First-principles data

barium magnesium fluoride (#63) by r2SCAN+D3(BJ) => orientationally averaged electronic relative permittivity ε_r,∞ 2.260, long-wavelength index of refraction (isotropic average) 1.503; vs measured: BaMgF4 (Cmc21): refractive index 1.4678 (at 532 nm, along c)
GaAlSTeSe (#1) by AK13 => orientationally averaged electronic relative permittivity ε_r,∞ 5.471, long-wavelength index of refraction (isotropic average) 2.339
Cs₂NaP (#194) by GGA-PBEsol (remark: doubtful) => orientationally averaged electronic relative permittivity ε_r,∞ 7.610, long-wavelength index of refraction (isotropic average) 2.759
Sc₂SiGeO₇ (#8), -2.25% (001) biaxial strain by AK13 => orientationally averaged electronic relative permittivity ε_r,∞ 3.373, long-wavelength index of refraction (isotropic average) 1.837
barium zinc fluoride (#63) by r2SCAN+D3(BJ) => orientationally averaged electronic relative permittivity ε_r,∞ 2.448, long-wavelength index of refraction (isotropic average) 1.565; vs measured: BaZnF4 (Cmc21): refractive index 1.499 (at 1060 nm, least principal value)
InCl (Cmcm), +1.5% biaxial strain in the (001) plane, other dimensions held by GGA-PBEsol (remark: doubtful) => orientationally averaged electronic relative permittivity ε_r,∞ 6.913, long-wavelength index of refraction (isotropic average) 2.629
In2Al2P3As (Fmm2) by r2SCAN meta-GGA => orientationally averaged electronic relative permittivity ε_r,∞ 8.691, long-wavelength index of refraction (isotropic average) 2.948
AgSnBr3 (P1), on the lattice of AgSnCl3 by GGA-PBEsol => orientationally averaged electronic relative permittivity ε_r,∞ 5.612, long-wavelength index of refraction (isotropic average) 2.369